Simulation summary

| Formula | Symmetry | System | Method | Remark | Result |
|---|---|---|---|---|---|
| VTcN4H4 | Pmma | - | r²SCAN | - | cell volume per atom 8.0 Å³ per atom |
| Sr2ZrNbO6 | P2_1/c | - | r²SCAN | the magnetic order is undecided | largest local moment 0.16 Bohr magnetons; magnetic polarization J 0.00 T; spin polarization ratio at the Fermi energy (absolute value) 0.00 %; energy change from FM to the most stable non-FM ordering -1 meV per magnetic atom |
| ScNiZnAl | F-43m | - | r²SCAN | - | net magnetic moment μ 0.00 μ_B/atom |
| (201) Nb6IrSi surface | Pm-3 | - | r²SCAN | - | work function 4.22 eV |
| half-Heusler MgAgAs | - | - | r²SCAN | - | theoretical density 5.72 g/cm^3; cohesive energy 2.74 eV/atom; DOS at the Fermi level 0.055 per eV per atom |
| ordered InAs0.25P0.75 | P6_3mc | - | r2SCAN+rVV10 | - | net magnetic moment μ 0.00 μ_B/atom |
| Sc4C3 | I-43d | temperature: 300 | Boltzmann equation in PET-MAD, on a structure that the potential relaxed and DFT didn't | - | MLIP-BTE fraction of phonon thermal conductivity arising from intermode tunneling at room temperature 7.50 %; 4-phonon scattering normalised by total scattering for heat-transporting modes at room temperature (phonon Boltzmann equation, MLFF) 10.1 %; MFP below which phonons contribute 50% of κ_lat at room temperature (ML potential, BTE) 19.7 nm; phonon thermal conductivity along a at room temperature from the BTE with MLIP force constants 11.06 W m⁻¹ K⁻¹; lattice contribution to the thermal conductivity along b at room temperature (Boltzmann transport, ML interatomic potential) 11.06 W m⁻¹ K⁻¹; lattice thermal conductivity κL in the c direction at room temperature from the phonon BTE with a machine learning interatomic potential 11.06 W m⁻¹ K⁻¹ |
| Ti2CN | R-3m | - | r²SCAN | - | cell volume per atom 9.8 Å³ per atom |